Formula	Space group	System	Functional	Remark	Result
isolated Mo adatom on an unsupported hBN monolayer	-	-	rev-vdW-DF2	such values missed their lab check	transition level above valence band (+1/0) 0.86 eV; transition level relative to the vacuum level (+1/0) -5.12 eV
MgF2(110)	-	vacancy left by removing a top Mg atom (originally bonded to 5 F) and 2 F, 1.58 nm^2 surface supercell	ωB97M-V//r2SCAN+rVV10	not checked against measurements	change in energy once the other metal atoms can change sites -1.03 eV
diamond cubic Si	-	F_i-Zn_Si complex, charge 0, spin 1/2, about Cs symmetry, nucleus: Si with 4 Si at 2.35 to 2.36 Å, 6.09 Å from the atom with the most spin, mean of 2 alike	HSE06	the isotropic part lacks core polarization	principal ²⁹Si hyperfine value (smallest in size) -5.82 MHz; principal ²⁹Si hyperfine value (middle in size) -6.21 MHz; principal ²⁹Si hyperfine value (largest in size) -16.1 MHz
4H-SiC	-	Ti_Si defect, 4H polytype, charge -1, spin 1/2, on the quasi-cubic site of Si, about C1 symmetry, nucleus: C with 3 Si at 1.84 to 1.85 Å and 1 Ti at 2.12 Å, 2.12 Å from the atom with the most spin	PBEsol on HSE06 geometries	not fully relaxed; sensitive to the k-mesh	isotropic ¹³C hyperfine coupling a -11.1 MHz; axial ¹³C hyperfine coupling b (A∥ = a + 2b) -0.73 MHz; net spin on the atom (in its Voronoi cell) 0.021 electrons
Ta(NH)Br_ad + H_ad → Ta(NH)_ad + HBr_ad on TaN(10-11) (ε phase, N-terminated)	-	-	RPBE//rev-vdW-DF2	only an estimate, as no saddle converged; the top lies below the separated reactants or products	activation barrier from the separately adsorbed reactants 2.93 eV
the reaction Ti(NH)F* → TiF* + NH* on N/Ti-terminated TiN(100)	-	-	RPBE//rev-vdW-DF2	-	activation barrier from the adsorbed reactant 2.59 eV
one Cd atom on free-standing pristine monolayer 1H-WSe2	-	-	RPBE on r2SCAN+rVV10 geometries	not checked against measurements	barrier to pass through the sheet from where it lands 6.97 eV
gas-phase reaction SiH3Et → SiH4 + C2H4	-	-	PBE0-D3(BJ)	not checked against measurements	activation enthalpy at 298 K (one step) 319.9 kJ/mol; activation entropy at 298 K and 1 bar (one step) -14 J/(mol K)
wurtzite AlN	-	Va_N defect, spin state with total moment 0 μB for defect charge +1 and 1 μB for defect charge 0	HSE06	such energies were too low in their lab check	vertical emission energy if radiative (electron capture at charge +1) 0.45 eV; vertical photoionization energy (electron release from charge 0) 2.31 eV; vertical emission energy if radiative (hole capture at charge 0) 3.28 eV; vertical photoionization energy (hole release from charge +1) 5.15 eV
amorphous InGaZnO4 with a low mass density of 4.75 g cm⁻³	-	Zn atom (bonded to 4 O at 1.84 to 2.46 Å), melt-quench model no. 3, without defects	LAK on r2SCAN geometries	such values missed their lab check; a learned potential made the glass; the sign means little, as η is near 1	quadrupole coupling C_Q of ⁶⁷Zn -42.6 MHz
oxygen vacancy in amorphous Ga–Zn–O (Ga:Zn = 1:5)	-	site-averaged (3 sites), O site coordinated by 2 Ga + 1 Zn, EF = E_CBM, reference ½O2	HSE06	a learned potential made the glass; not checked against measurements	formation energy (charge +2) 4.57 eV
gaseous W(NtBu)2	-	name: bis(tert-butylimido)tungsten	PBE0-D3(BJ)//ωB97X-D3(BJ)	-	electronic energy of the triplet relative to the singlet 0.28 eV
bare Cu2O(111) surface	-	ordered monolayer of the carboxylic acid C9H18O2 (R-COOH → RCOO* + H*, R = octyl, H* on a surface anion), Γ = 4.84 molecules nm⁻², 3/cell	rev-vdW-DF2	this kind of calculation missed its lab check; such changes were mostly too negative; a non-stoichiometric surface may be more stable; not every molecule is bonded to the surface; protons moved, so the layer isn't quite the equation's product; includes a rearrangement of the surface	change in work function on coating (the step in the vacuum level, with no band bending) -1.54 eV
pristine (010) facet of Pnma NiSi (smallest lattice constant b)	-	surface Si atom (bonded to 4 Ni and Si, and to F of the adsorbate; 0.1 Å above the adsorbate-free surface's top heavy atom; one of 3 alike) beside reacted SF6 (split into F3S (on Ni) and 3 × F (on Si)), surface coverage 0.89 nm⁻²	RPBE ΔSCF on r2SCAN+rVV10 geometries	its lab check passed, but had no case like this; the thin slab distorts; the surface is metastable, as it has a lower form; other products may be lower	core-level Si 2p3/2 binding energy (from the Fermi level, calibrated to one measured line) 100.10 eV; core-level Si 2p3/2 binding-energy shift (relative to the substrate's own line) 0.43 eV
the gas-phase dissociative electron attachment e⁻ + RhF5 → RhF4⁻ + F	-	-	r2SCAN-D4//ωB97X-D3(BJ)	not checked against measurements	thermochemical threshold energy at 0 K -2.52 eV
o-HfO2	Pca2_1	interstitial Mo (Mo_i) diffusion, path: the lowest for long-range travel along one line, charge +2	HSE06	a change of spin could lower the barrier; a rival form or path lies close; not checked against measurements	lowest principal value of the saddle's elastic dipole less the ground state's orientation average (positive if it expands the crystal) -16.6 eV; middle principal value of the saddle's elastic dipole less the ground state's orientation average (positive if it expands the crystal) 6.4 eV; highest principal value of the saddle's elastic dipole less the ground state's orientation average (positive if it expands the crystal) 11.6 eV